First-principles data

Task: estimate the r2SCAN+U shifted to the HSE06 gap result for orthorhombic CdNiSnO$_4$ (cadmium nickel tin oxide) [Imma].
Answer: long-wavelength index of refraction 1.99, optical dielectric constant 3.98, RI at 589 nm 2.06, static electronic birefringence 0.044, 589 nm birefringence 0.048 and absorption threshold for vertical transitions at α = 1 μm⁻¹ 3.28 eV

Task: estimate the r2SCAN shifted to the HSE06 gap result for rhombohedral SrPo(BO$_3$)$_2$ [R-3].
Answer: long-wavelength index of refraction 1.91, optical dielectric constant 3.65, RI at 589 nm 1.96, static electronic birefringence 0.097, 589 nm birefringence 0.111 and Abbe value 28

Q: What does r2SCAN+U shifted to the HSE06 gap give for monoclinic CsSrCrO$_4$ (cesium strontium chromium oxide) [P2$_1$/m]?
A: The long-wavelength index of refraction is 1.77, the optical dielectric constant is 3.13, the RI at 589 nm is 1.81, the static electronic birefringence is 0.041, the 589 nm birefringence is 0.033 and the absorption threshold for vertical transitions at α = 1 μm⁻¹ is 2.52 eV.

Q: What does r2SCAN shifted to the HSE06 gap give for tetragonal NaBa$_4$Ga$_2$B$_8$O$_{18}$Br$_3$ [P4$_2$nm]?
A: The long-wavelength index of refraction is 1.72, the optical dielectric constant is 2.96, the RI at 589 nm is 1.74, the static electronic birefringence is 0.015, the 589 nm birefringence is 0.016 and the Abbe value is 52.

Q: What does r2SCAN shifted to the HSE06 gap give for β-RbCuC$_2$?
A: The long-wavelength index of refraction is 1.87, the optical dielectric constant is 3.51, the RI at 589 nm is 2.00, the static electronic birefringence is 0.625, the 589 nm birefringence is 0.824 and the absorption threshold for vertical transitions at α = 1 μm⁻¹ is 3.11 eV.

Task: estimate the r2SCAN+rVV10 shifted to the HSE06 gap result for Ag2ZnSnTeS3 [Cm, No. 8].
Answer: long-wavelength index of refraction 2.73, optical dielectric constant 7.44, RI at 589 nm 2.85, static electronic birefringence 0.120, 589 nm birefringence 0.691 and absorption threshold for vertical transitions at α = 1 μm⁻¹ 0.98 eV

Q: What does r2SCAN shifted to the HSE06 gap give for monoclinic Sr$_2$ErBiO$_6$ (strontium erbium bismuth oxide) [P2$_1$/c]?
A: The long-wavelength index of refraction is 1.98, the optical dielectric constant is 3.93, the RI at 589 nm is 2.04, the static electronic birefringence is 0.012, the 589 nm birefringence is 0.013 and the Abbe value is 24.

Task: estimate the r2SCAN+rVV10 shifted to the HSE06 gap result for CdPbI4 [C2/m, #12].
Answer: long-wavelength index of refraction 2.36, optical dielectric constant 5.58, RI at 589 nm 2.52, static electronic birefringence 0.087, 589 nm birefringence 0.111 and Abbe value 11

Task: estimate the r2SCAN shifted to the HSE06 gap result for orthorhombic NaPbCuO$_4$ (sodium lead copper oxide) [Imma].
Answer: long-wavelength index of refraction 2.26, optical dielectric constant 5.09, RI at 589 nm 2.64, static electronic birefringence 0.547, 589 nm birefringence 0.578 and absorption threshold for vertical transitions at α = 1 μm⁻¹ 2.07 eV

Q: What does r2SCAN+U shifted to the HSE06 gap give for monoclinic Cs$_4$Rb$_2$ZnFeO$_5$ [Cm]?
A: The long-wavelength index of refraction is 1.86, the optical dielectric constant is 3.44, the RI at 589 nm is 1.93, the static electronic birefringence is 0.017, the 589 nm birefringence is 0.026 and the absorption threshold for vertical transitions at α = 1 μm⁻¹ is 2.67 eV.

Q: What does r2SCAN shifted to the HSE06 gap give for monoclinic K$_2$WO$_3$S [C2/m]?
A: The long-wavelength index of refraction is 1.85, the optical dielectric constant is 3.41, the RI at 589 nm is 1.89, the static electronic birefringence is 0.145, the 589 nm birefringence is 0.179 and the Abbe value is 26.

Q: What does r2SCAN shifted to the HSE06 gap give for Tl2Ca3O6 [Pbam]?
A: The long-wavelength index of refraction is 2.18, the optical dielectric constant is 4.74, the RI at 589 nm is 2.33, the static electronic birefringence is 0.070, the 589 nm birefringence is 0.117 and the absorption threshold for vertical transitions at α = 1 μm⁻¹ is 2.47 eV.

Task: estimate the r2SCAN+rVV10 shifted to the HSE06 gap result for C30H26Cu3N4O10 [P-1].
Answer: long-wavelength index of refraction 1.94, optical dielectric constant 3.75, RI at 589 nm 2.14, static electronic birefringence 0.622, 589 nm birefringence 0.940 and absorption threshold for vertical transitions at α = 1 μm⁻¹ 2.16 eV

Task: estimate the r2SCAN+rVV10 shifted to the HSE06 gap result for monoclinic ScOI [C2/m].
Answer: long-wavelength index of refraction 2.16, optical dielectric constant 4.68, RI at 589 nm 2.24, static electronic birefringence 0.091, 589 nm birefringence 0.108 and Abbe value 20

Q: What does r2SCAN+U shifted to the HSE06 gap give for monoclinic MgMn$_3$O(PO$_4$)$_3$ [P2$_1$/m]?
A: The long-wavelength index of refraction is 1.85, the optical dielectric constant is 3.44, the RI at 589 nm is 1.91, the static electronic birefringence is 0.161, the 589 nm birefringence is 0.192 and the Abbe value is 17.

Task: estimate the r2SCAN shifted to the HSE06 gap result for tetragonal BaZrN$_2$ (barium zirconium nitride) [P4/nmm].
Answer: long-wavelength index of refraction 2.53, optical dielectric constant 6.41, RI at 589 nm 2.90, static electronic birefringence 0.149, 589 nm birefringence 0.114 and absorption threshold for vertical transitions at α = 1 μm⁻¹ 2.07 eV

Q: What does r2SCAN+rVV10 shifted to the HSE06 gap give for orthorhombic SrAu$_2$SiS$_4$ [I222]?
A: The long-wavelength index of refraction is 2.49, the optical dielectric constant is 6.22, the RI at 589 nm is 2.66, the static electronic birefringence is 0.141, the 589 nm birefringence is 0.105 and the absorption threshold for vertical transitions at α = 1 μm⁻¹ is 2.76 eV.

Q: What does r2SCAN+rVV10 shifted to the HSE06 gap give for Rb2MnCr2Se6 [C2/m]?
A: The long-wavelength index of refraction is 3.11, the optical dielectric constant is 9.68, the RI at 589 nm is 3.10, the static electronic birefringence is 0.640, the 589 nm birefringence is 0.438 and the absorption threshold for vertical transitions at α = 1 μm⁻¹ is 0.84 eV.

Task: estimate the r2SCAN shifted to the HSE06 gap result for orthorhombic Sr$_2$ScAlO$_5$ (strontium scandium aluminum oxide) [Ima2].
Answer: long-wavelength index of refraction 1.82, optical dielectric constant 3.32, RI at 589 nm 1.85, static electronic birefringence 0.057, 589 nm birefringence 0.061 and Abbe value 44

Q: What does r2SCAN shifted to the HSE06 gap give for rhombohedral K$_3$LiPb$_3$O$_8$ (potassium lithium lead oxide) [R-3m]?
A: The long-wavelength index of refraction is 1.98, the optical dielectric constant is 3.93, the RI at 589 nm is 2.07, the static electronic birefringence is 0.129, the 589 nm birefringence is 0.151 and the absorption threshold for vertical transitions at α = 1 μm⁻¹ is 2.97 eV.

Q: What does r2SCAN shifted to the HSE06 gap give for rhombohedral Li$_5$HF$_4$ [R-3m]?
A: The long-wavelength index of refraction is 1.47, the optical dielectric constant is 2.17, the RI at 589 nm is 1.49, the static electronic birefringence is 0.025, the 589 nm birefringence is 0.029 and the Abbe value is 57.

Task: estimate the r2SCAN shifted to the HSE06 gap result for monoclinic BaScF$_5$ (barium scandium fluoride) [C2/c].
Answer: long-wavelength index of refraction 1.57, optical dielectric constant 2.48, RI at 589 nm 1.58, static electronic birefringence 0.023, 589 nm birefringence 0.024 and Abbe value 84

Q: What does r2SCAN+rVV10 shifted to the HSE06 gap give for monoclinic C$_7$H$_5$NO$_5$Pb [P2$_1$/c]?
A: The long-wavelength index of refraction is 1.87, the optical dielectric constant is 3.49, the RI at 589 nm is 1.92, the static electronic birefringence is 0.377, the 589 nm birefringence is 0.432 and the Abbe value is 22.

Q: What does r2SCAN shifted to the HSE06 gap give for tetragonal La$_2$HAsO [I-4m2]?
A: The long-wavelength index of refraction is 3.07, the optical dielectric constant is 9.45, the RI at 589 nm is 3.40, the static electronic birefringence is 0.209, the 589 nm birefringence is 0.034 and the absorption threshold for vertical transitions at α = 1 μm⁻¹ is 0.74 eV.